the intermediate in the aqueous cleavage of the Ge-Ge bond of GeH-Ge at a corner of a ten-atom cage cut from germanium and capped with H, as on a (111) face (a cluster model of germanium) by OH⁻ (3 further explicit waters, etchant at 1 mol/L, direct path with no adduct; at this point: with the bond broken and a new group on the center) was studied in ωB97M-V/SMD//B3LYP-D4, where its partial charge on the central Ge from IAO population analysis equals 0.56 e, its IAO charge on the leaving Ge equals -0.39 e and its WBI of the newly formed Ge–O bond equals 0.72.